compound  space group  system  functional  remark  work function [eV]
Nb₂HfSi₂  P4/mbm  (1 0 1) face, 10.8 Å film  r²SCAN  -  3.7
Pd₂LuSi  Pnma  (1 0 0) face, 3.6 Å film  r²SCAN  -  4.1
CuPt₂Hf  -  film with its surfaces parallel to the (100) planes, about 8 Å thick ({110} on the underlying tetragonal axes), with Ag for the outermost Cu  DFT-LDA  -  4.9
AgYLaCa  P4mm  (1 1 0) face, 12.8 Å film  r²SCAN  -  2.9
HfNiAs₂  Pnma  (0 0 1) face, 19.4 Å film  HSE  -  4.8
ZrHfS₂Se₂  -  phosphorus-for-selenium substitution (site 1 of 4) in a sheet, 1 in 12  r²SCAN  doubtful  6.3
Nb2Co  -  (101) film, about 10 Å thick, with Fe for the outermost Co  HSE  -  4.2
BiIn  P4/nmm  (1 0 0) face, 12.2 Å film  r2SCAN+D3(BJ)  -  4.1
CuSrBaGe  R3m  (112̄0) face, 8.6 Å film  optB88-vdW  -  2.8
RhNb₄Ta₃  -  film with its surfaces parallel to the (110) planes, about 9 Å thick, with V for the outermost Nb  r²SCAN  doubtful  4.2
RuTaSi  P2₁/m  (0 1 0) face, 7.4 Å film  r2SCAN+SOC  -  4.5
GaNa₅Ge₂  P2₁/m  (1 0 0) face, 11.1 Å film  WC  -  2.0
PtGaGe  F-43m  (110) surface, 10.5 Å film  GGA-PBEsol  -  4.8
Fe5Si  Cmmm  (010) surface, 5.9 Å film  r²SCAN  doubtful  4.9
TaHf₂S₃Se₃  -  atomically thin sheet  v2-sregTM  doubtful  5.0
Sn₂Au₃Pd₄  C2/m  (0 1 0) face, 8.3 Å film  HISS  -  4.7
HfWO4  P4/nmm  (100) surface, 5.3 Å film  GGA-PBEsol  doubtful: the cells may differ in a second way, such as a distortion that only some of them made, so their differences needn't come from the stated change  3.3
TiNi  Pnma  (0 0 1) face, 10.1 Å film  r²SCAN  -  3.7
Cu₂NiCo  P3m1  (112̄0) face, 3.7 Å film  GGA-PBEsol  -  4.6
MgSc3In2  P4/mmm  (110) surface, 5.0 Å film  r2SCAN+rVV10  -  4.1
Cu3Au-type SnPt₃  -  (1 1 1) face, 4.6 Å film  GGA-PBEsol  -  5.1
B2 ScIr  Pm-3m  (110) surface, 11.3 Å film  DFT-LDA  -  4.1
Rh₈Ti  -  film with its surfaces parallel to the (110) planes, about 11 Å thick ({100} on the underlying cubic axes), with Pt for the outermost Rh  BLYP  -  4.9
Rh₂Ti  -  film with its surfaces parallel to the (010) planes, about 8 Å thick, with Ni for the outermost Rh  r²SCAN  -  4.1